DFT results

With HISS, we obtain for V_{Ge} in diamond-cubic Ge (net spin 2 μB at charge -2 and 1 μB at charge -3) (remark: the spin is unsure) a mass-weighted displacement ΔQ between the charge states (-2/-3) of 2.75 amu^½ Å and a largest displacement of an atom between the charge states (-2/-3) of 0.13 Å.
With DFT-HSE06, we obtain for Ti_{Hf} in ferroelectric orthorhombic HfO2 (net spin 1 μB at charge -1 and 2 μB at charge -2) a mass-weighted displacement ΔQ between the charge states (-1/-2) of 1.43 amu^½ Å and a largest displacement of an atom between the charge states (-1/-2) of 0.12 Å.
Calculations on the V_{Ga}–V_{O} center in ZnGaInO4 (P2/m) (with its cations ordered, on the O site with 2 Ga + 2 Zn neighbours at a mean 1.99 Å, net spin 2 μB at charge +1 and 1 μB at charge 0) with DFT-r2SCAN (remark: one charge is never the lowest (negative U)) yield a mass-weighted displacement ΔQ between the charge states (+1/0) of 1.13 amu^½ Å and a largest displacement of an atom between the charge states (+1/0) of 0.06 Å.
Calculations on Au_{Ga} in α-GaN (net spin 3 μB at charge +1 and 2 μB at charge 0) with DFT-HSE06 yield a mass-weighted displacement ΔQ between the charge states (+1/0) of 2.65 amu^½ Å and a largest displacement of an atom between the charge states (+1/0) of 0.16 Å.
Calculations on the C_{Si}–H_{i} center in beta-Si3N4 (net spin 0 μB at charge +1 and 1 μB at charge 0) with DFT-r2SCAN (remark: one charge is never the lowest (negative U)) yield a mass-weighted displacement ΔQ between the charge states (+1/0) of 1.40 amu^½ Å and a largest displacement of an atom between the charge states (+1/0) of 0.84 Å.
With DFT-HSE06, we obtain for missing O atom near the interface of amorphous ZrO2 with amorphous Al2O3 (3.1 Å into the amorphous Al2O3 from interface 2, at a site bonded to 3 Al) (remark: one site in one model; the defect moves or rebonds away from this site; not converged with the cell's size; a lower structure may be missing; this method missed its lab check; includes rebonding) a mass-weighted displacement ΔQ between the charge states (+2/0) of 13.5 amu^½ Å.
Calculations on As_{O} in α-quartz SiO2 (P3221) (net spin 0 μB at charge +1 and 1 μB at charge 0) with HISS (remark: the spin is unsure; a lower state was found) yield a mass-weighted displacement ΔQ between the charge states (+1/0) of 3.59 amu^½ Å and a largest displacement of an atom between the charge states (+1/0) of 0.30 Å.
Calculations on O interstitial near the amorphous Al2O3/amorphous InGaZnO4 interface (0.8 Å into the amorphous InGaZnO4 from interface 1, bonded to 1 O at charge +2, bonded to 1 Al + 1 Ga + 1 Zn at charge -2) with DFT-HSE06 (remark: one site in one model; a metastable level; this method missed its lab check; includes rebonding) yield a mass-weighted displacement ΔQ between the charge states (+1/0) of 11.8 amu^½ Å.